Within r2SCAN+rVV10, the (001) surface of Co3B in Pnma (6.5 Å film) (remark: doubtful) is found to have a work function of 4.94 eV.